Calculations on AgLaO2 (R-3m) (on the lattice of NaLaO2) with SevenNet-0+D3(BJ) (machine-learned potential) (remark: without LO-TO splitting) yield an ω_max(Γ) of 413 1/cm.